Calculated properties

compound & space group & case & method & ¹³C hyperfine tensor eigenvalue with the smallest absolute value [MHz] & intermediate-magnitude principal value of the ¹³C hyperfine tensor [MHz] & largest-magnitude principal value of the ¹³C hyperfine tensor [MHz] & core spin-polarisation contribution to the ¹³C Fermi contact term [MHz] \\
\hline
4H-carborundum & P6$_{3}$mc & silicon vacancy defect, 4H polytype, charge -1, spin 3/2, on the hexagonal site of Si, about C3v symmetry, nucleus: C with 3 Si at 1.83 Å, with the most spin, mean of 4 alike & HSE06 & 27.8 & 27.9 & 80.2 & -20.0 \\